Calculated properties

At the r2SCAN level, BaNiGe (Pnma, No. 62) shows a relative change in cell parameter a (%) for a relative volume change of 1% of 0.46, a percentage b-axis strain at 1% volumetric strain of 0.20 and a percent change in lattice parameter c per 1% change in volume of 0.34. According to r2SCAN, Lu2Ge2O7 (C2/m, No. 12) has a relative change in cell parameter a (%) for a relative volume change of 1% of 0.20, a percentage b-axis strain at 1% volumetric strain of 0.51 and a percent change in lattice parameter c per 1% change in volume of 0.34. At the r2SCAN level, Ag3O (P-31m, No. 162) shows a relative change in cell parameter a (%) for a relative volume change of 1% of 0.46 and a percent change in lattice parameter c per 1% change in volume of 0.09. According to r2SCAN, α-V3S has a relative change in cell parameter a (%) for a relative volume change of 1% of 0.37 and a percent change in lattice parameter c per 1% change in volume of 0.26. At the r2SCAN level, Cu3PS4 (I-42m) shows a relative change in cell parameter a (%) for a relative volume change of 1% of 0.34 and a percent change in lattice parameter c per 1% change in volume of 0.32. At the r2SCAN level, Ca4TiN4 (P-1, No. 2) shows a relative change in cell parameter a (%) for a relative volume change of 1% of 0.31, a percentage b-axis strain at 1% volumetric strain of 0.28 and a percent change in lattice parameter c per 1% change in volume of 0.39. According to r2SCAN+rVV10, Ga4Sb3As (I-42m) has a relative change in cell parameter a (%) for a relative volume change of 1% of 0.34 and a percent change in lattice parameter c per 1% change in volume of 0.33. At the r2SCAN level, InGaF4 (Cmcm, No. 63) shows a relative change in cell parameter a (%) for a relative volume change of 1% of 0.14, a percentage b-axis strain at 1% volumetric strain of 0.84 and a percent change in lattice parameter c per 1% change in volume of 0.02. According to r2SCAN, Ni2FeSe4 (C2/m) has a relative change in cell parameter a (%) for a relative volume change of 1% of 0.47, a percentage b-axis strain at 1% volumetric strain of 0.25 and a percent change in lattice parameter c per 1% change in volume of 0.24. According to r2SCAN, HoH3 (P-3c1) (remark: In frozen waves, with the same functional and other k-points, the mode nearest to the one at 294i cm⁻¹ lies at 255i, so that frequency is doubtful) has a relative change in cell parameter a (%) for a relative volume change of 1% of 0.30 and a percent change in lattice parameter c per 1% change in volume of 0.40. According to r2SCAN, Sr2CuGaO3S (P4/nmm) has a relative change in cell parameter a (%) for a relative volume change of 1% of 0.27 and a percent change in lattice parameter c per 1% change in volume of 0.46. According to r2SCAN+U, Ruddlesden–Popper K2NiF4 has a relative change in cell parameter a (%) for a relative volume change of 1% of 0.31 and a percent change in lattice parameter c per 1% change in volume of 0.38.